DFT results

According to DFT-PBEsol, Zn_Co in FeCoPtNi [Pmmm] (25% Zn doping) has an a of 3.611 Å, a unit-cell edge length b of 3.642 Å, a cell parameter along the c axis of 3.671 Å, a mean distance between the dopant and its 12 nearest neighbours of 2.608 Å and an atomic volume change ΔΩ/Ω_0 of 1.361 %.
According to DFT (LDA), the HfVO4(001) surface [P21] (thickness t = 14.9 Å) (remark: doubtful: it includes the strain energy of another functional's geometry) has a surface energy of 2.72 J/m².